First-principles data

A Zn atom (with a share of the trapped electrons; neighbours O at 1.95, 1.99 and 2.11 Å; nearest metal Zn at 2.52 Å; 2.46 Å from the defect) at an O vacancy holding one H (charge -1; as H on metal; the missing O was bonded to 1 Ga and 3 Zn; nearest metals Zn at 2.0 Å, Ga at 2.2 Å, Zn at 2.5 Å, Zn at 2.5 Å and Zn at 2.7 Å) in amorphous InGaZnO₄ with a low mass density of 5.53 g cm⁻³ was studied in r2SCAN ΔSCF (remark: not checked against measurements; a learned potential made the glass; it may ionize in a larger cell; metals trap two of the electrons, and in HSE06 such forms are almost never as stable as charge +1; without the cell's charged background, about 0.2 eV higher per unit of positive charge), where its core-level Zn 2p binding-energy shift (relative to its element's mean in the defect-free film) equals -0.65 eV. Within rev-vdW-DF2 on r2SCAN+rVV10 geometries, isolated Pd atom on free-standing monolayer 1H-MoS₂ stretched biaxially by 2%, with two closest-spaced S vacancies on opposite faces (remark: the same calculation in r2SCAN+rVV10 missed its lab check) is found to have a binding energy (at its deepest site, against the free atom, positive if bound) of 4.12 eV, an energy relative to the free atom (at the transition state for passing through) of -1.66 eV, an energy relative to an adatom on the pristine sheet (at its deepest site) of -1.65 eV and an energy relative to an adatom on the pristine sheet (at the transition state for passing through) of 0.80 eV.